Relaxed structures from a DFT study of interstitial B at the Si core of the basal 90° Shockley partial in SiC (P63mc)

They can include metastable forms and reference structures, such as a clean host or a free molecule. Learned potentials proposed many of the starting structures, and made any amorphous part.

The defect in the dipole's cell (BC448Si448, charge -2, net moment 0.9 μB), relaxed in r2SCAN:
897
Lattice="19.5527 -20.1928 -1.5565 17.7566 20.1928 1.5522 0 0 12.3107" pbc="T T T"
C 8.893 -5.502 -0.064
C 17.575 -17.97 -0.005
Si 19.365 -17.344 -0.002
C 19.453 -15.449 -0.006
Si 15.936 -14.803 -0.005
Si 21.242 -14.824 -0.01
C 15.971 -12.909 -0.008
C 21.288 -12.918 -0.012
Si 14.207 -12.281 -0.009
Si 19.516 -12.288 -0.011
Si 24.856 -12.308 -0.02
C 14.207 -10.405 -0.012
C 19.525 -10.393 -0.012
C 24.869 -10.396 -0.016
Si 12.432 -9.794 -0.014
Si 17.747 -9.767 -0.011
Si 28.435 -9.767 -0.016
Si 23.09 -9.748 -0.014
C 12.415 -7.918 -0.02
C 17.727 -7.872 -0.012
C 23.086 -7.836 -0.013
C 28.451 -7.845 -0.009
Si 8.886 -7.351 -0.036
Si 14.176 -7.285 -0.013
Si 19.498 -7.236 -0.012
Si 24.872 -7.185 -0.015
Si 30.25 -7.235 -0.006
C 14.135 -5.407 -0.011
C 19.446 -5.345 -0.012
C 24.854 -5.272 -0.014
C 30.293 -5.344 0.002
Si 10.648 -4.887 -0.02
Si 5.411 -4.809 -0.021
Si 15.881 -4.748 -0.009
Si 21.216 -4.695 -0.016
Si 32.102 -4.715 -0.002
Si 26.654 -4.593 0.012
C 10.655 -3.056 -0.011
C 5.493 -2.924 -0.018
C 15.777 -2.857 -0.003
C 21.095 -2.801 -0.021
C 32.208 -2.817 0.006
Si 13.991 -2.254 0
Si 3.791 -2.234 0.013
Si 19.273 -2.192 -0.012
Si 30.423 -2.162 -0.016
Si 24.7 -2.07 -0.03
C 13.78 -0.368 0.024
C 19.04 -0.308 -0.005
C 30.714 -0.266 -0.001
C 36.012 -0.31 0.005
C 26.629 -2.647 0.055
C 4.053 -0.344 0.075
Si 5.929 0.248 0.125
Si 11.986 0.228 0.069
Si 27.312 0.54 0.414
Si 9.401 0.206 1.201
C 8.074 -3.026 1.362
Si 25.116 0.534 1.358
C 8.96 2.095 1.413
C 20.229 -17.98 1.539
Si 22.034 -17.362 1.541
C 22.118 -15.464 1.532
C 16.806 -15.435 1.533
Si 18.584 -14.812 1.531
Si 23.919 -14.849 1.523
C 13.326 -12.885 1.531
C 18.627 -12.912 1.529
C 23.958 -12.936 1.521
Si 16.86 -12.285 1.529
Si 22.183 -12.292 1.525
C 11.551 -10.411 1.527
C 16.863 -10.399 1.527
C 22.195 -10.389 1.525
C 27.542 -10.412 1.522
Si 9.775 -9.806 1.522
Si 15.088 -9.78 1.527
Si 20.414 -9.758 1.527
Si 25.764 -9.751 1.523
C 9.768 -7.941 1.51
C 15.067 -7.895 1.525
C 20.399 -7.856 1.527
C 25.769 -7.828 1.525
Si 11.534 -7.326 1.525
Si 16.83 -7.257 1.527
Si 22.178 -7.215 1.525
Si 27.557 -7.185 1.528
C 6.26 -5.453 1.516
C 11.513 -5.464 1.528
C 16.779 -5.371 1.529
C 22.134 -5.319 1.524
C 27.57 -5.266 1.539
Si 8.032 -4.874 1.457
Si 13.247 -4.788 1.528
Si 18.536 -4.723 1.527
Si 23.914 -4.655 1.517
Si 29.4 -4.668 1.533
C 2.893 -2.871 1.544
C 13.17 -2.898 1.539
C 18.417 -2.831 1.528
C 23.806 -2.758 1.506
C 29.478 -2.772 1.541
Si 6.373 -2.354 1.527
Si 11.398 -2.311 1.524
Si 16.614 -2.216 1.537
Si 21.958 -2.164 1.518
Si 33.14 -2.186 1.543
C 21.676 -0.284 1.523
C 33.386 -0.294 1.533
Si 19.883 0.332 1.535
Si 35.171 0.33 1.542
C 14.372 2.176 1.547
C 19.708 2.226 1.538
C 24.903 2.388 1.534
Si 5.175 2.799 1.544
Si 10.743 2.756 1.514
Si 16.143 2.821 1.542
Si 21.451 2.875 1.536
C 5.247 4.699 1.537
C 10.683 4.657 1.529
C 16.06 4.711 1.539
C 21.383 4.761 1.542
Si 7.052 5.307 1.509
Si 12.464 5.312 1.537
Si 17.83 5.356 1.539
C 7.08 7.229 1.526
C 12.444 7.221 1.539
C 17.795 7.252 1.54
C 23.111 7.298 1.547
C 28.424 7.323 1.545
Si 10.654 7.848 1.537
Si 16.011 7.867 1.541
Si 21.336 7.895 1.542
Si 26.649 7.917 1.546
C 10.661 9.762 1.542
C 16.008 9.761 1.543
C 21.327 9.772 1.541
C 26.645 9.78 1.537
Si 14.23 10.395 1.544
Si 19.557 10.399 1.542
Si 24.869 10.388 1.538
C 14.257 12.298 1.548
C 19.574 12.289 1.545
C 24.869 12.255 1.534
Si 16.043 12.925 1.548
Si 21.349 12.902 1.542
C 21.393 14.782 1.544
Si 27.689 -2.073 1.601
C 11.152 -0.423 1.59
C 1.345 -0.318 1.557
C 16.384 -0.331 1.555
Si 3.149 0.306 1.573
Si 14.564 0.283 1.58
Si 29.95 0.371 1.57
C 3.349 2.196 1.555
C 30.075 2.278 1.567
Si 31.85 2.882 1.553
Si 26.646 3.003 1.602
C 31.917 4.773 1.55
C 26.654 4.86 1.578
Si 23.135 5.42 1.551
Si 28.42 5.455 1.552
C 16.104 14.816 1.553
Si 17.897 15.448 1.552
C 18.013 17.342 1.56
Si 16.263 17.989 1.56
C 6.743 -0.52 1.761
C 28.189 -0.236 1.854
C 8.275 -0.526 2.474
Si 8.81 -2.354 2.905
Si 8.886 -7.338 3.045
C 8.882 -5.478 3.019
Si 10.622 -4.831 3.048
Si 24.696 -2.107 3.028
C 24.41 -0.223 2.973
Si 22.553 0.367 3.031
Si 7.934 2.721 2.971
C 7.951 4.642 3.026
C 17.574 -17.968 3.076
Si 19.364 -17.342 3.075
C 19.452 -15.448 3.072
Si 15.95 -14.787 3.073
Si 21.24 -14.823 3.07
C 15.979 -12.899 3.07
C 21.287 -12.918 3.065
Si 14.21 -12.282 3.071
Si 19.515 -12.288 3.068
Si 24.857 -12.309 3.057
C 14.209 -10.407 3.068
C 19.524 -10.393 3.067
C 24.87 -10.396 3.062
Si 12.435 -9.797 3.065
Si 17.746 -9.767 3.067
Si 23.089 -9.751 3.064
Si 28.435 -9.762 3.062
C 12.422 -7.928 3.059
C 17.725 -7.873 3.066
C 23.083 -7.839 3.065
C 28.448 -7.834 3.07
Si 14.178 -7.286 3.063
Si 19.497 -7.238 3.066
Si 24.866 -7.191 3.063
Si 30.243 -7.213 3.076
C 14.138 -5.408 3.063
C 19.444 -5.348 3.066
C 24.842 -5.281 3.061
C 30.276 -5.299 3.088
Si 5.412 -4.815 3.065
Si 15.881 -4.747 3.068
Si 21.213 -4.7 3.063
Si 32.099 -4.705 3.079
Si 26.635 -4.614 3.066
C 5.498 -2.939 3.074
C 10.577 -2.937 3.055
C 15.773 -2.855 3.074
C 21.092 -2.809 3.059
C 32.198 -2.811 3.09
C 26.583 -2.686 3.067
Si 3.787 -2.244 3.083
Si 13.982 -2.249 3.082
Si 19.272 -2.196 3.066
Si 30.425 -2.114 3.082
C 13.693 -0.368 3.136
C 3.97 -0.349 3.115
C 19.037 -0.313 3.067
C 30.838 -0.251 3.067
C 36.013 -0.307 3.091
Si 5.76 0.244 3.149
Si 0.507 0.322 3.103
Si 17.239 0.311 3.081
Si 32.577 0.354 3.079
C 6.062 2.133 3.069
C 11.653 2.117 3.084
C 17.058 2.205 3.078
C 22.342 2.256 3.071
C 32.709 2.25 3.089
Si 13.443 2.78 3.087
Si 18.812 2.846 3.074
Si 24.062 2.931 3.085
Si 34.484 2.866 3.086
Si 29.273 2.992 3.101
C 13.371 4.678 3.078
C 18.73 4.734 3.076
C 24.02 4.809 3.093
C 29.296 4.849 3.088
Si 9.753 5.276 3.064
Si 15.15 5.333 3.079
Si 20.49 5.38 3.078
Si 31.068 5.43 3.087
Si 25.772 5.456 3.104
C 9.759 7.204 3.074
C 15.121 7.235 3.08
C 20.457 7.269 3.079
C 25.763 7.322 3.09
Si 7.979 7.861 3.069
Si 13.333 7.854 3.08
Si 18.679 7.881 3.079
Si 23.989 7.914 3.084
Si 29.311 7.916 3.084
C 13.336 9.757 3.083
C 18.672 9.767 3.081
C 23.983 9.779 3.079
Si 11.557 10.406 3.084
Si 16.899 10.397 3.082
Si 22.211 10.397 3.079
C 11.581 12.319 3.093
C 16.923 12.294 3.086
C 22.219 12.275 3.08
Si 13.374 12.938 3.089
Si 18.702 12.919 3.085
Si 23.993 12.873 3.073
C 13.43 14.834 3.096
C 18.759 14.806 3.089
Si 20.542 15.43 3.086
Si 15.233 15.459 3.094
C 15.349 17.355 3.101
Si 18.915 17.98 3.1
Si 11.815 0.218 3.185
C 27.519 2.383 3.153
Si 27.886 0.573 3.495
Si 8.334 0.216 4.295
C 8.059 -3.005 4.496
Si 29.982 0.537 4.519
C 8.789 2.082 4.503
C 20.224 -17.979 4.616
Si 22.032 -17.357 4.616
C 22.117 -15.462 4.607
C 16.803 -15.438 4.613
Si 23.916 -14.85 4.599
Si 18.584 -14.812 4.612
C 13.322 -12.893 4.61
C 18.626 -12.913 4.608
C 23.957 -12.936 4.597
Si 16.86 -12.285 4.61
Si 22.182 -12.293 4.603
C 11.551 -10.411 4.604
C 16.863 -10.399 4.608
C 22.195 -10.391 4.604
C 27.54 -10.412 4.597
Si 9.776 -9.807 4.598
Si 15.088 -9.778 4.606
Si 20.414 -9.759 4.605
Si 25.763 -9.75 4.601
C 9.769 -7.943 4.583
C 15.066 -7.893 4.604
C 20.399 -7.856 4.605
C 25.766 -7.827 4.604
Si 11.533 -7.323 4.589
Si 16.83 -7.257 4.605
Si 22.178 -7.216 4.604
Si 27.552 -7.179 4.608
C 6.261 -5.459 4.598
C 11.511 -5.459 4.581
C 16.778 -5.371 4.606
C 22.135 -5.319 4.603
C 27.546 -5.247 4.618
Si 8.024 -4.865 4.556
Si 13.253 -4.799 4.602
Si 18.535 -4.724 4.605
Si 23.916 -4.659 4.6
Si 29.35 -4.608 4.61
C 2.896 -2.865 4.625
C 13.184 -2.919 4.611
C 18.417 -2.832 4.606
C 23.819 -2.754 4.59
C 29.35 -2.633 4.614
Si 11.417 -2.364 4.624
Si 6.377 -2.295 4.61
Si 16.615 -2.217 4.612
Si 21.96 -2.165 4.594
Si 33.14 -2.181 4.619
C 16.394 -0.332 4.617
C 21.69 -0.284 4.566
C 33.378 -0.29 4.63
Si 14.588 0.285 4.636
Si 19.885 0.331 4.592
Si 35.166 0.334 4.632
Si 25.097 0.397 4.578
C 3.362 2.19 4.639
C 14.387 2.178 4.619
C 19.707 2.225 4.609
C 24.942 2.298 4.621
C 30.141 2.393 4.635
Si 10.674 2.683 4.596
Si 5.193 2.784 4.632
Si 16.149 2.824 4.616
Si 21.45 2.871 4.607
Si 31.892 2.932 4.63
C 10.65 4.617 4.609
C 5.253 4.689 4.617
C 16.064 4.713 4.616
C 21.381 4.759 4.613
C 26.65 4.848 4.645
C 31.94 4.806 4.626
Si 7.06 5.294 4.587
Si 12.446 5.292 4.614
Si 17.831 5.358 4.615
Si 23.13 5.424 4.617
Si 28.42 5.447 4.634
C 7.082 7.221 4.603
C 12.435 7.21 4.616
C 17.796 7.253 4.617
C 23.108 7.3 4.619
C 28.423 7.318 4.625
Si 10.651 7.849 4.614
Si 16.011 7.868 4.618
Si 21.334 7.897 4.618
Si 26.649 7.92 4.624
C 10.659 9.763 4.619
C 16.009 9.761 4.62
C 21.327 9.773 4.618
C 26.645 9.781 4.615
Si 14.232 10.397 4.621
Si 19.556 10.399 4.62
Si 24.87 10.391 4.615
C 14.26 12.301 4.626
C 19.574 12.288 4.623
C 24.87 12.26 4.611
Si 16.046 12.926 4.626
Si 21.348 12.902 4.62
C 16.107 14.817 4.631
C 21.392 14.781 4.623
Si 17.899 15.45 4.63
C 18.015 17.346 4.639
Si 16.265 17.991 4.639
Si 27.381 -2.064 4.664
C 6.591 -0.401 4.69
C 1.359 -0.317 4.652
Si 3.176 0.302 4.673
Si 26.654 2.988 4.664
C 11.022 -0.536 4.834
C 26.859 -0.233 4.791
C 9.481 -0.554 5.512
Si 8.976 -2.385 5.97
Si 21.241 -14.825 6.147
C 15.971 -12.91 6.147
C 21.287 -12.919 6.144
Si 14.206 -12.283 6.148
Si 19.515 -12.289 6.146
Si 24.856 -12.308 6.135
C 14.206 -10.406 6.145
C 19.524 -10.394 6.145
C 24.868 -10.396 6.139
Si 12.432 -9.794 6.143
Si 17.747 -9.767 6.146
Si 23.088 -9.751 6.142
Si 28.436 -9.766 6.136
C 12.415 -7.918 6.136
C 17.726 -7.873 6.145
C 23.082 -7.84 6.143
C 28.45 -7.84 6.14
Si 8.886 -7.351 6.12
Si 14.176 -7.285 6.143
Si 19.497 -7.237 6.145
Si 24.865 -7.192 6.144
Si 30.243 -7.216 6.136
C 8.893 -5.502 6.092
C 14.135 -5.407 6.145
C 19.445 -5.347 6.144
C 24.839 -5.281 6.148
C 30.275 -5.301 6.132
Si 10.648 -4.887 6.135
Si 5.411 -4.809 6.135
Si 15.881 -4.749 6.146
Si 21.214 -4.698 6.142
Si 32.093 -4.699 6.146
C 10.655 -3.056 6.145
C 5.493 -2.924 6.138
C 21.095 -2.804 6.138
C 32.18 -2.797 6.145
Si 19.272 -2.194 6.143
Si 30.393 -2.116 6.14
C 19.036 -0.31 6.137
C 24.228 -0.244 6.096
C 30.676 -0.226 6.114
Si 22.476 0.36 6.121
Si 32.507 0.361 6.145
C 11.68 2.12 6.14
C 22.327 2.258 6.142
Si 7.943 2.722 6.092
Si 13.455 2.792 6.15
Si 18.809 2.844 6.149
Si 24.045 2.948 6.141
C 7.954 4.644 6.125
C 24.013 4.819 6.148
Si 9.754 5.28 6.143
Si 7.978 7.862 6.145
C 17.568 -17.971 6.156
Si 19.361 -17.346 6.157
C 19.451 -15.451 6.151
Si 15.935 -14.804 6.151
Si 26.631 -4.622 6.179
C 15.777 -2.858 6.152
C 26.574 -2.693 6.233
Si 13.991 -2.255 6.156
Si 3.792 -2.234 6.169
Si 24.651 -2.105 6.167
C 13.779 -0.368 6.179
C 4.053 -0.344 6.232
C 36.006 -0.308 6.171
Si 11.986 0.228 6.224
Si 0.493 0.324 6.18
Si 17.229 0.311 6.156
C 6.094 2.142 6.186
C 17.054 2.204 6.155
C 32.697 2.25 6.168
C 27.491 2.368 6.212
Si 29.258 2.943 6.181
Si 34.477 2.861 6.169
C 13.376 4.685 6.153
C 18.73 4.733 6.152
C 29.285 4.819 6.174
Si 15.153 5.336 6.153
Si 20.489 5.38 6.152
Si 31.06 5.417 6.166
Si 25.768 5.461 6.171
C 9.759 7.206 6.151
C 15.122 7.237 6.156
C 20.457 7.269 6.155
C 25.762 7.325 6.163
Si 13.333 7.854 6.154
Si 18.679 7.881 6.157
Si 23.988 7.915 6.157
Si 29.31 7.917 6.162
C 13.336 9.757 6.157
C 18.672 9.767 6.159
C 23.983 9.78 6.154
Si 11.557 10.407 6.157
Si 16.899 10.397 6.16
Si 22.21 10.397 6.157
C 11.582 12.321 6.162
C 16.924 12.294 6.164
C 22.219 12.275 6.158
Si 13.375 12.941 6.165
Si 18.703 12.919 6.163
Si 23.993 12.87 6.152
C 13.43 14.837 6.17
C 18.76 14.808 6.167
Si 20.543 15.433 6.165
Si 15.234 15.46 6.17
C 15.347 17.356 6.176
Si 18.918 17.982 6.181
Si 5.929 0.248 6.281
Si 27.146 0.547 6.476
Si 9.401 0.206 7.356
C 8.074 -3.026 7.518
Si 8.033 -4.874 7.612
Si 25.035 0.56 7.586
C 8.96 2.095 7.568
C 20.226 -17.982 7.696
Si 22.032 -17.363 7.697
C 22.117 -15.465 7.688
C 16.797 -15.442 7.69
Si 18.578 -14.816 7.688
Si 23.918 -14.849 7.678
C 13.324 -12.893 7.688
C 18.624 -12.915 7.685
C 23.957 -12.937 7.676
Si 16.857 -12.289 7.686
Si 22.182 -12.293 7.682
C 11.551 -10.413 7.683
C 16.862 -10.402 7.684
C 22.195 -10.39 7.682
C 27.542 -10.413 7.675
Si 9.775 -9.807 7.678
Si 15.088 -9.781 7.683
Si 20.414 -9.758 7.683
Si 25.764 -9.753 7.678
C 9.768 -7.942 7.666
C 15.068 -7.895 7.681
C 20.399 -7.856 7.683
C 25.769 -7.832 7.681
Si 11.534 -7.326 7.681
Si 16.83 -7.257 7.683
Si 22.178 -7.215 7.683
Si 27.559 -7.195 7.684
C 6.26 -5.454 7.671
C 11.513 -5.465 7.683
C 16.779 -5.371 7.685
C 22.134 -5.318 7.683
C 27.574 -5.286 7.69
Si 13.247 -4.788 7.683
Si 18.536 -4.722 7.683
Si 23.915 -4.653 7.691
Si 29.4 -4.677 7.69
C 2.893 -2.871 7.699
C 13.17 -2.898 7.694
C 18.417 -2.829 7.684
C 23.803 -2.758 7.702
C 29.476 -2.778 7.694
Si 6.374 -2.355 7.683
Si 11.398 -2.311 7.68
Si 16.614 -2.215 7.692
Si 21.954 -2.161 7.684
Si 33.126 -2.185 7.692
Si 27.68 -2.117 7.742
C 11.152 -0.423 7.746
C 1.345 -0.318 7.715
C 16.384 -0.331 7.707
C 21.643 -0.283 7.657
C 33.335 -0.29 7.696
Si 3.148 0.306 7.729
Si 14.564 0.284 7.734
Si 19.866 0.332 7.677
Si 35.145 0.331 7.703
Si 29.932 0.381 7.703
C 3.348 2.195 7.711
C 14.372 2.176 7.702
C 19.701 2.227 7.685
C 30.073 2.276 7.718
C 24.881 2.419 7.697
Si 5.175 2.799 7.7
Si 10.743 2.756 7.67
Si 16.143 2.821 7.696
Si 21.443 2.878 7.682
Si 31.848 2.882 7.709
Si 26.629 3.033 7.724
C 5.246 4.699 7.693
C 10.683 4.657 7.684
C 16.061 4.712 7.694
C 21.38 4.764 7.689
C 31.915 4.771 7.705
C 26.648 4.877 7.715
Si 7.052 5.307 7.665
Si 12.464 5.312 7.692
Si 17.83 5.356 7.693
Si 23.131 5.425 7.692
Si 28.421 5.454 7.709
C 7.08 7.229 7.681
C 12.444 7.221 7.694
C 17.795 7.252 7.695
C 23.11 7.301 7.694
C 28.425 7.321 7.701
Si 10.654 7.848 7.691
Si 16.011 7.867 7.696
Si 21.335 7.896 7.694
Si 26.649 7.918 7.703
C 10.66 9.762 7.694
C 16.009 9.761 7.698
C 21.327 9.773 7.696
C 26.645 9.78 7.693
Si 14.231 10.396 7.698
Si 19.557 10.4 7.698
Si 24.869 10.387 7.694
C 14.259 12.299 7.701
C 19.575 12.289 7.701
C 24.869 12.255 7.69
Si 16.045 12.926 7.702
Si 21.349 12.903 7.698
C 16.106 14.818 7.707
C 21.394 14.783 7.7
Si 17.897 15.449 7.707
C 18.012 17.344 7.715
Si 16.262 17.991 7.715
C 28.182 -0.255 7.761
C 6.743 -0.52 7.917
C 8.276 -0.526 8.629
Si 8.81 -2.355 9.061
C 24.253 -0.193 9.127
Si 7.934 2.721 9.126
C 17.565 -17.972 9.231
Si 19.358 -17.345 9.23
C 19.449 -15.45 9.227
Si 15.935 -14.802 9.229
Si 21.238 -14.824 9.225
C 15.973 -12.91 9.226
C 21.286 -12.919 9.221
Si 14.207 -12.286 9.226
Si 19.514 -12.289 9.223
Si 24.858 -12.31 9.213
C 14.208 -10.409 9.223
C 19.524 -10.394 9.222
C 24.87 -10.398 9.217
Si 12.435 -9.798 9.22
Si 17.746 -9.768 9.223
Si 28.436 -9.768 9.217
Si 23.09 -9.75 9.22
C 12.422 -7.928 9.214
C 17.726 -7.873 9.222
C 23.086 -7.837 9.22
C 28.451 -7.846 9.224
Si 8.886 -7.339 9.2
Si 14.178 -7.286 9.218
Si 19.498 -7.237 9.222
Si 24.872 -7.189 9.221
Si 30.249 -7.237 9.219
C 8.882 -5.479 9.175
C 14.138 -5.408 9.218
C 19.445 -5.346 9.223
C 24.857 -5.278 9.22
C 30.293 -5.347 9.22
Si 5.412 -4.815 9.221
Si 10.622 -4.831 9.204
Si 15.88 -4.746 9.223
Si 21.214 -4.696 9.221
Si 32.101 -4.717 9.228
Si 26.664 -4.619 9.225
C 5.498 -2.939 9.229
C 10.577 -2.937 9.21
C 15.774 -2.853 9.229
C 21.089 -2.804 9.22
C 32.209 -2.82 9.233
C 26.654 -2.699 9.233
Si 3.787 -2.245 9.239
Si 13.982 -2.248 9.238
Si 19.27 -2.192 9.224
Si 24.739 -2.052 9.226
C 19.031 -0.309 9.22
C 36.001 -0.308 9.243
Si 17.237 0.312 9.236
Si 22.476 0.376 9.176
Si 27.494 0.585 9.244
C 6.062 2.133 9.225
C 11.654 2.118 9.24
C 17.056 2.206 9.232
C 32.684 2.238 9.249
C 22.309 2.269 9.22
Si 13.444 2.78 9.242
Si 18.81 2.847 9.227
Si 34.467 2.858 9.246
Si 24.02 2.974 9.237
C 7.951 4.642 9.181
C 13.372 4.678 9.233
C 18.731 4.735 9.231
C 24.006 4.838 9.238
C 29.291 4.83 9.245
Si 9.754 5.275 9.219
Si 15.151 5.332 9.234
Si 20.491 5.382 9.231
Si 31.06 5.419 9.245
C 9.759 7.203 9.229
C 15.122 7.235 9.235
C 20.458 7.27 9.234
C 25.764 7.321 9.245
Si 7.979 7.861 9.223
Si 13.333 7.854 9.235
Si 18.68 7.881 9.234
Si 23.989 7.911 9.237
Si 29.31 7.913 9.241
C 13.336 9.756 9.237
C 18.672 9.767 9.236
C 23.983 9.777 9.233
Si 11.557 10.405 9.231
Si 16.898 10.397 9.237
Si 22.211 10.396 9.235
C 11.581 12.319 9.231
C 16.923 12.294 9.24
C 22.219 12.275 9.235
Si 13.373 12.94 9.237
Si 18.702 12.919 9.24
Si 23.993 12.872 9.229
C 13.427 14.837 9.239
C 18.759 14.807 9.244
Si 20.542 15.43 9.242
Si 15.23 15.461 9.244
C 15.339 17.359 9.248
Si 30.429 -2.166 9.254
C 13.695 -0.367 9.292
C 3.971 -0.35 9.27
C 30.719 -0.266 9.256
Si 5.761 0.244 9.304
Si 11.817 0.219 9.34
Si 0.501 0.321 9.257
Si 32.505 0.343 9.251
C 27.492 2.415 9.253
Si 29.258 2.964 9.253
Si 25.769 5.454 9.259
Si 18.914 17.981 9.255
C 26.542 -0.174 10.495
Si 8.335 0.216 10.451
C 9.769 -7.944 10.739
Si 11.532 -7.324 10.744
C 11.511 -5.459 10.736
Si 8.024 -4.866 10.711
C 8.059 -3.006 10.651
C 23.833 -2.743 10.746
C 21.66 -0.276 10.733
Si 24.956 0.505 10.707
C 8.789 2.082 10.658
Si 7.06 5.294 10.742
C 20.225 -17.98 10.768
Si 22.032 -17.357 10.769
C 22.117 -15.462 10.761
C 16.799 -15.442 10.768
Si 23.916 -14.85 10.754
Si 18.581 -14.814 10.766
C 13.322 -12.896 10.766
C 18.625 -12.914 10.763
C 23.957 -12.937 10.752
Si 16.857 -12.288 10.764
Si 22.182 -12.293 10.758
C 11.551 -10.413 10.758
C 16.862 -10.401 10.762
C 22.196 -10.39 10.759
C 27.542 -10.415 10.753
Si 9.776 -9.808 10.753
Si 15.088 -9.779 10.76
Si 20.415 -9.757 10.76
Si 25.764 -9.752 10.756
C 15.067 -7.893 10.759
C 20.402 -7.854 10.76
C 25.77 -7.831 10.759
Si 16.83 -7.256 10.76
Si 22.182 -7.211 10.759
Si 27.557 -7.186 10.765
C 6.26 -5.46 10.753
C 16.778 -5.37 10.762
C 22.143 -5.312 10.758
C 27.572 -5.266 10.775
Si 13.253 -4.799 10.757
Si 18.535 -4.722 10.761
Si 29.412 -4.69 10.767
Si 23.929 -4.645 10.753
C 2.895 -2.865 10.779
C 13.184 -2.919 10.766
C 18.416 -2.83 10.763
C 29.492 -2.827 10.772
Si 11.417 -2.364 10.78
Si 6.377 -2.295 10.765
Si 16.615 -2.216 10.768
Si 21.967 -2.153 10.75
Si 33.139 -2.193 10.776
Si 27.626 -2.107 10.812
C 6.592 -0.402 10.845
C 1.359 -0.319 10.803
C 16.397 -0.331 10.775
C 33.358 -0.299 10.78
Si 3.176 0.301 10.826
Si 14.589 0.286 10.793
Si 19.872 0.333 10.755
Si 35.152 0.329 10.783
Si 29.857 0.436 10.79
C 3.362 2.189 10.794
C 14.388 2.179 10.776
C 19.698 2.228 10.767
C 30.075 2.315 10.793
C 24.866 2.378 10.769
Si 10.674 2.684 10.752
Si 5.194 2.784 10.787
Si 16.151 2.824 10.773
Si 21.439 2.878 10.765
Si 26.625 2.949 10.824
Si 31.844 2.891 10.788
C 10.651 4.617 10.764
C 5.253 4.689 10.772
C 16.065 4.713 10.771
C 21.38 4.765 10.772
C 26.649 4.828 10.797
C 31.919 4.778 10.784
Si 12.447 5.292 10.77
Si 17.833 5.358 10.771
Si 23.128 5.432 10.778
Si 28.415 5.435 10.79
C 7.083 7.221 10.758
C 12.437 7.209 10.771
C 17.797 7.253 10.773
C 23.108 7.305 10.777
C 28.422 7.31 10.78
Si 10.653 7.848 10.768
Si 16.012 7.868 10.773
Si 21.334 7.898 10.774
Si 26.65 7.915 10.781
C 10.661 9.762 10.771
C 16.009 9.761 10.775
C 21.326 9.774 10.774
C 26.645 9.777 10.771
Si 14.231 10.397 10.775
Si 19.556 10.399 10.775
Si 24.87 10.388 10.771
C 14.257 12.301 10.777
C 19.573 12.288 10.778
C 24.87 12.258 10.767
Si 16.043 12.927 10.779
Si 21.348 12.901 10.776
C 16.104 14.819 10.783
C 21.392 14.78 10.778
Si 17.896 15.45 10.784
C 18.01 17.346 10.792
Si 16.258 17.991 10.792
C 11.023 -0.536 10.989
B 28.028 -0.229 11.073
C 9.481 -0.554 11.667
Si 8.976 -2.384 12.125
C 24.208 -0.22 12.245
Si 7.944 2.722 12.247
Si 0.496 0.323 12.329
Si 17.232 0.311 12.318
Si 32.514 0.343 12.316
Si 22.467 0.37 12.282
C 6.094 2.142 12.34
C 11.68 2.12 12.296
C 17.055 2.205 12.315
C 32.686 2.238 12.323
C 22.316 2.266 12.305
Si 13.456 2.792 12.306
Si 18.811 2.844 12.31
Si 29.238 2.938 12.341
Si 34.468 2.856 12.322
Si 24.031 2.968 12.308
C 7.954 4.644 12.281
C 13.377 4.685 12.309
C 18.731 4.733 12.311
C 24.01 4.832 12.319
C 29.285 4.816 12.33
Si 9.755 5.28 12.298
Si 15.154 5.335 12.309
Si 20.491 5.38 12.312
Si 25.775 5.444 12.333
Si 31.055 5.412 12.322
C 9.76 7.206 12.306
C 15.123 7.236 12.311
C 20.458 7.269 12.314
C 25.766 7.315 12.32
Si 7.979 7.861 12.301
Si 13.334 7.853 12.309
Si 18.679 7.88 12.313
Si 23.991 7.909 12.317
Si 29.31 7.913 12.316
C 13.337 9.755 12.313
C 18.672 9.767 12.314
C 23.984 9.776 12.311
Si 11.559 10.401 12.313
Si 16.898 10.397 12.315
Si 22.211 10.395 12.313
C 11.583 12.311 12.318
C 16.922 12.294 12.318
C 22.219 12.273 12.313
Si 13.374 12.935 12.319
Si 18.701 12.919 12.318
Si 23.993 12.869 12.308
C 13.431 14.83 12.324
C 18.758 14.808 12.321
Si 20.542 15.432 12.32
Si 15.233 15.458 12.325
C 15.349 17.354 12.331
Si 18.916 17.981 12.335
C 27.476 2.388 12.391
